At the r²SCAN level, ZrCuGe2 (space group P4/nmm, no. 129) shows an electronic density of states at the Fermi level N(EF) of 0.40 per eV per atom. According to r²SCAN, MgIn3Ga3 (space group R-3) has a reflectance (λ = 450 nm) of 90 %, a reflectance (λ = 550 nm) of 90 %, a reflectance (λ = 633 nm) of 90 % and a reflectance (λ = 650 nm) of 89 %. According to r²SCAN, BaPt4Ge (space group C2/m, no. 12) has a ρ × λ (worst axis) of 88.1 ×10⁻¹⁶ Ω m². According to r²SCAN, Ti2CoZn2 (space group I4/mmm, no. 139) has a reflectance (λ = 450 nm) of 51 %, a reflectance (λ = 550 nm) of 53 %, a reflectance (λ = 633 nm) of 54 % and a reflectance (λ = 650 nm) of 54 %. At the r2SCAN+rVV10 level, BaGd2Te4 (space group Pnma, no. 62) shows an elastic stiffness C44 of 26.4 GPa, an elastic stiffness C55 of 16.2 GPa and an elastic stiffness C66 of 21.9 GPa. At the r²SCAN level, Pd4In (space group C2/m, no. 12) (remark: elastically unstable) shows a mass density of 11.3 g/cm^3. According to r²SCAN, Zr5Au4Al (space group P4/mmm, no. 123) has an Al-site Vzz of -2.83 ×10²¹ V/m², an EFG asymmetry parameter η at the Al site of 0.00, an abs(CQ) for Al of 10.0 MHz and a highest NQR transition frequency for Al of 3.01 MHz. At the r2SCAN+rVV10 level, NaCaSb (space group P-62m, no. 189) shows a Na-site Vzz of -0.39 ×10²¹ V/m², an EFG asymmetry parameter η at the Na site of 0.61, an abs(CQ) for Na of 0.980 MHz, a highest NQR transition frequency for Na of 0.520 MHz, a Ca-site Vzz of 1.75 ×10²¹ V/m² and an EFG asymmetry parameter η at the Ca site of 0.12. At the r2SCAN shifted to the HSE06 gap level, KNpF6 (space group P-31c, no. 163) shows a RI at 589 nm (polarization ⊥ c) of 1.46 and a refractive index n in the crystallographic c direction at λ = 589 nm of 1.48. At the r²SCAN level, CaPdAs (space group P-6m2, no. 187) shows a Ca-site Vzz of -0.49 ×10²¹ V/m², an EFG asymmetry parameter η at the Ca site of 0.00, an abs(CQ) for Ca of 0.482 MHz, a highest NQR transition frequency for Ca of 0.103 MHz, an As-site Vzz of -2.45 ×10²¹ V/m² and an EFG asymmetry parameter η at the As site of 0.00. According to r²SCAN, MoCr2Ni9 (space group P4/mmm, no. 123) has a Mo-site Vzz of 1.14 ×10²¹ V/m², an EFG asymmetry parameter η at the Mo site of 0.00, an abs(CQ) for Mo of 0.608 MHz, a highest NQR transition frequency for Mo of 0.183 MHz, a Cr-site Vzz of -0.50 ×10²¹ V/m² and an EFG asymmetry parameter η at the Cr site of 0.00. According to r²SCAN, La2Ni3AgSn4 (space group P-4m2, no. 115) (remark: metallic, and in good metals electrons carry most of the heat) has a bulk-to-shear modulus ratio of 2.67, a P-wave velocity VP of 4.21 km s⁻¹, a vt of 2.10 km s⁻¹, an average elastic wave velocity vm of 2.36 km s⁻¹, a Debye characteristic temperature of 254 K and a κph,min of 0.61 W/m·K.